crystal, symmetry, theory, result
As2IrRuSr, "I-4m2, #119", DFT (r2SCAN), reflectance at a wavelength of 450 nm 41 %; reflectance at a wavelength of 550 nm 42 %; reflectance at a wavelength of 633 nm 46 %; reflectance at a wavelength of 650 nm 46 %
Ca2ZrPt4Ge3, P-4m2, DFT (r2SCAN), DOS at the Fermi level 0.52 per eV per atom